Simulation summary

We ran r2SCAN on BaRhIn in No. 14 and found that its electrons per atom (filled shells, Ba 5p) is 5.9, its band centre from the Fermi level (filled shells, Ba 5p) is -13.73 eV, its electrons per atom (filled shells, Rh 4d) is 8.7, its band centre from the Fermi level (filled shells, Rh 4d) is -1.86 eV, its electrons per atom (filled shells, In 5s) is 1.5 and its band centre from the Fermi level (filled shells, In 5s) is -5.51 eV.
When Tl₃AgI₅ in No. 190 is calculated with r²SCAN+rVV10, the electrons per atom (filled shells, Tl 6s) is 2.0, the band centre from the valence band top (filled shells, Tl 6s) is -4.30 eV, the electrons per atom (filled shells, Tl 6p) is 1.0, the electrons per atom (filled shells, Ag 4d) is 9.9, the band centre from the valence band top (filled shells, Ag 4d) is -2.88 eV and the electrons per atom (filled shells, I 5p) is 5.2.
When Ba₃Sc₂UO₉ in No. 164 is calculated with r2SCAN, the electrons per atom (filled shells, Ba 5p) is 5.9, the band centre from the valence band top (filled shells, Ba 5p) is -10.89 eV, the electrons per atom (filled shells, Sc 3d) is 1.3, the band centre from the valence band top (filled shells, Sc 3d) is -2.15 eV, the electrons per atom (filled shells, U 6d) is 1.9 and the band centre from the valence band top (filled shells, U 6d) is -3.34 eV.
We ran r²SCAN+U+rVV10 on MnAuBr₆ in No. 12 and found that its electrons per atom (filled shells, Mn 3d) is 5.2, its band centre from the valence band top (filled shells, Mn 3d) is -3.75 eV, its electrons per atom (filled shells, Au 5d) is 9.2, its band centre from the valence band top (filled shells, Au 5d) is -3.98 eV, its electrons per atom (filled shells, Br 4p) is 5.3 and its band centre from the valence band top (filled shells, Br 4p) is -1.90 eV.
We ran r2SCAN on Ca₃Y₃Pt₄ in No. 38 and found that its electrons per atom (filled shells, Y 4d) is 2.1, its band centre from the Fermi level (filled shells, Y 4d) is -2.61 eV, its electrons per atom (filled shells, Pt 5d) is 9.2 and its band centre from the Fermi level (filled shells, Pt 5d) is -3.35 eV.
When La₃Pd₂Cu₃ in No. 63 is calculated with r2SCAN, the electrons per atom (filled shells, Cu 3d) is 9.7 and the band centre from the Fermi level (filled shells, Cu 3d) is -3.02 eV.
We ran r2SCAN on Zr₃Pd₂N in No. 65 and found that its electrons per atom (filled shells, Zr 4d) is 2.8, its band centre from the Fermi level (filled shells, Zr 4d) is -2.55 eV, its electrons per atom (filled shells, Pd 4d) is 9.2, its band centre from the Fermi level (filled shells, Pd 4d) is -3.60 eV, its electrons per atom (filled shells, N 2p) is 4.1 and its band centre from the Fermi level (filled shells, N 2p) is -4.89 eV.
We ran r2SCAN on Pd₅Ag₆ in No. 12 and found that its electrons per atom (filled shells, Pd 4d) is 9.5, its band centre from the Fermi level (filled shells, Pd 4d) is -2.06 eV, its electrons per atom (filled shells, Ag 4d) is 9.9 and its band centre from the Fermi level (filled shells, Ag 4d) is -4.24 eV.
We ran r2SCAN on K₂Ba(SO₄)₂ in No. 166 and found that its electrons per atom (filled shells, O 2p) is 5.0 and its band centre from the valence band top (filled shells, O 2p) is -2.42 eV.
We ran r²SCAN+rVV10 on RbK₂TlBr₆ in No. 146 and found that its electrons per atom (filled shells, Tl 6p) is 1.4, its electrons per atom (filled shells, Br 4p) is 5.5 and its band centre from the valence band top (filled shells, Br 4p) is -0.66 eV.
We ran r2SCAN on ScCu₅In₇ in No. 44 and found that its electrons per atom (filled shells, In 5p) is 2.3 and its band centre from the Fermi level (filled shells, In 5p) is -3.89 eV.
When Zr₃RuS₆ in No. 148 is calculated with r2SCAN, the electrons per atom (filled shells, Zr 4d) is 2.8, the electrons per atom (filled shells, Ru 4d) is 7.1, the band centre from the Fermi level (filled shells, Ru 4d) is -2.64 eV, the electrons per atom (filled shells, S 3p) is 4.5 and the band centre from the Fermi level (filled shells, S 3p) is -4.29 eV.